Calculated properties

GaAlAsSb [Cm], (010) face, 10.5 Å thick film; DFT (PBE); average nearest-neighbor distance ⟨d<sub>NN</sub>⟩: 2.523 Å; film thickness measured between the outermost atomic centers: 9.193 Å; minimum interatomic distance: 2.430 Å
IrSnO<sub>4</sub> [Cmmm], (100) face, 10.0 Å thick film; DFT (PBE); average nearest-neighbor distance ⟨d<sub>NN</sub>⟩: 1.999 Å; film thickness measured between the outermost atomic centers: 9.283 Å; minimum interatomic distance: 1.971 Å
NbPdSi [Pnma], (001) surface, 3.7 Å film; DFT (PBEsol); average nearest-neighbor distance ⟨d<sub>NN</sub>⟩: 2.452 Å; film thickness measured between the outermost atomic centers: 2.158 Å; minimum interatomic distance: 2.385 Å
indium monoantimonide (InSb), (10-10) thin film, approximately 12 Å thick, with P on the outermost Sb sites; DFT (PBEsol); average nearest-neighbor distance ⟨d<sub>NN</sub>⟩: 2.670 Å; thickness excluding van der Waals radii: 8.988 Å; distance from a substituted site to the nearest host atom in the film: 2.465 Å
Ti<sub>2</sub>Nb<sub>3</sub>CN<sub>4</sub> [Immm], (010) face, 4.3 Å thick film; DFT (PBEsol); average nearest-neighbor distance ⟨d<sub>NN</sub>⟩: 2.113 Å; film thickness measured between the outermost atomic centers: 2.399 Å; minimum interatomic distance: 2.078 Å
CoAg [P-6m2], (11-20) face, 5.3 Å thick film; DFT (PBEsol); average nearest-neighbor distance ⟨d<sub>NN</sub>⟩: 2.404 Å; film thickness measured between the outermost atomic centers: 4.281 Å; minimum interatomic distance: 2.191 Å
Ga<sub>2</sub>S<sub>2</sub>Se [Imm2], (100) face, 3.7 Å thick film; DFT (PBE); average nearest-neighbor distance ⟨d<sub>NN</sub>⟩: 2.262 Å; film thickness measured between the outermost atomic centers: 2.573 Å; minimum interatomic distance: 2.239 Å
NiClI [R3m], atomically thin sheet, 3 ML; PBE+D3(BJ); average nearest-neighbor distance ⟨d<sub>NN</sub>⟩: 2.535 Å; thickness excluding van der Waals radii: 14.97 Å; average spacing between neighboring layers: 6.069 Å
rubidium bromide (RbBr) [Pm-3m], (110) face, 16.8 Å thick film; DFT (LDA); average nearest-neighbor distance ⟨d<sub>NN</sub>⟩: 3.420 Å; film thickness measured between the outermost atomic centers: 14.05 Å; minimum interatomic distance: 3.394 Å
AuSn, (10-10) film, about 12 Å thick, with Pd for the outermost Sn; DFT (PBE); average nearest-neighbor distance ⟨d<sub>NN</sub>⟩: 2.761 Å; thickness excluding van der Waals radii: 7.479 Å; distance from a substituted site to the nearest host atom in the film: 2.715 Å
L12 VPt<sub>3</sub>, (111) face, 8.9 Å thick film; DFT (PBEsol); average nearest-neighbor distance ⟨d<sub>NN</sub>⟩: 2.610 Å; film thickness measured between the outermost atomic centers: 6.703 Å; minimum interatomic distance: 2.563 Å
CrSi2-type tantalum digermanide, (0001) face, 9.0 Å thick film; DFT (PBEsol); average nearest-neighbor distance ⟨d<sub>NN</sub>⟩: 2.602 Å; film thickness measured between the outermost atomic centers: 7.102 Å; minimum interatomic distance: 2.553 Å